Computed values

Within r2SCAN+rVV10, the point defect Fe_{W} in scheelite-type barium tungsten oxide (space group No. 88) (substituted fraction x = 1/4) is found to have a total spin moment per cell of 2 μ_B and a largest atomic spin magnetic moment of 1.351 μ_B.